r2SCAN meta-GGA gives a neutral missing Ta atom in Ta5B6 [Cmmm] (site 2a at 0 0 0, Ta-rich) an E_f of 2.46 eV.
r2SCAN meta-GGA gives a neutral N vacancy in ScGa3N4 [Cm] (site 2a at 0.56 0 0.24, N-rich) an E_f of 3.30 eV.
r2SCAN meta-GGA predicts that a neutral missing Ag atom in Cd2BiAg3O6 [C2/m] (site 4g at 0 0.35 0, Ag-rich) has an E_f of 1.55 eV.
r2SCAN meta-GGA gives a neutral missing Ca atom in SnPtCa [Pnma] (Ca-rich) an E_f of 2.99 eV.
r2SCAN+rVV10 predicts that a neutral missing Cd atom in Cd4TeSe3 [P-43m] (Cd-rich) has an E_f of 3.28 eV.
r2SCAN meta-GGA gives a neutral missing Co atom in CaF2-type cobalt disilicide (Co-rich) an E_f of 2.02 eV.
r2SCAN+rVV10 predicts that a neutral missing Cr atom in CrBa5N5 [C2/m] (Cr-rich) has an E_f of 5.87 eV.
r2SCAN meta-GGA predicts that a neutral missing Cd atom in ZnCdSi2As4 [I-4] (Cd-rich) has an E_f of 2.47 eV.
r2SCAN meta-GGA predicts that a neutral O vacancy in Ca3Gd4O9 [R3] (site 9b at 0.04 0.71 0.48, O-rich) (remark: Another defect let the crystal relax to a form that is 2 meV per atom lower, so the crystal is unstable at 0 K, and these numbers are for the undistorted form) has an E_f of 6.35 eV.
r2SCAN meta-GGA predicts that a neutral missing Ag atom in Au2AgSc3 [P4/mmm] (Ag-rich) has an E_f of 1.26 eV.
r2SCAN meta-GGA gives a neutral Mo vacancy in WMo3 [R-3m] (Mo-rich) an E_f of 3.28 eV.
r2SCAN meta-GGA gives a neutral missing Se atom in Ag3PSe4 [Pmn2_1] (site 2a at 0 0.81 0.07, Se-rich) an E_f of 1.03 eV.
r2SCAN meta-GGA predicts that a neutral missing Ca atom in Ca3BN3 [P4/mmm] (site 2h at 0.5 0.5 0.28, Ca-rich) has an E_f of 3.20 eV.
r2SCAN meta-GGA predicts that a neutral missing Sr atom in Al3AcSrO7 [Cmm2] (Sr-rich) has an E_f of 10.93 eV.
r2SCAN meta-GGA predicts that a neutral missing Gd atom in monoclinic gadolinium niobate (Gd-rich) has an E_f of 14.79 eV.
r2SCAN meta-GGA predicts that a neutral B vacancy in TaB [Cmcm] (B-rich) has an E_f of 2.74 eV.
r2SCAN meta-GGA predicts that a neutral missing Ga atom in GaInZn4O7 [P6_3/mmc] (Ga-rich) has an E_f of 8.69 eV.
r2SCAN meta-GGA predicts that a neutral missing Na atom in Ir2NaP2 [I4/mmm] (Na-rich) has an E_f of 1.19 eV.
r2SCAN meta-GGA predicts that a neutral missing Al atom in normal spinel magnesium aluminate (Al-rich) has an E_f of 13.25 eV.
r2SCAN+rVV10 gives a neutral Sc vacancy in ScSb3S6 [P21/m] (Sc-rich) an E_f of 6.70 eV.
r2SCAN meta-GGA predicts that a neutral missing Ag atom in Ag2Y [I4/mmm] (Ag-rich) has an E_f of 1.18 eV.
r2SCAN meta-GGA gives a neutral missing Mg atom in Pd5MgP [P4/mmm] (Mg-rich) an E_f of 3.64 eV.
r2SCAN+rVV10 predicts that a neutral missing S atom in hafnium disulfide [R-3m] (site 6c at 0 0 0.21, S-rich) has an E_f of 4.05 eV.
r2SCAN meta-GGA gives a neutral missing P atom in ZnYPO [R-3m] (P-rich) an E_f of 3.23 eV.